First-principles data

At the HSE06 level, the point defect Re_Si in silicon (Si) (lowest formation energy configuration for each q) (remark: a charge isn't stable at this strain) shows a (+1/0) transition level above the valence band maximum under -2% biaxial (001) in-plane strain, for the lowest-energy orientation of -0.124 eV, a (+1/0) transition level above the valence band maximum under +2% biaxial (001) in-plane strain, for the lowest-energy orientation of -0.140 eV, a defect level E(+1/0) − E_v in the most stable orientation, uniaxially stressed along [110] to -1% strain of -0.060 eV and a defect level E(+1/0) − E_v in the most stable orientation, uniaxially stressed along [110] to +1% strain of -0.010 eV.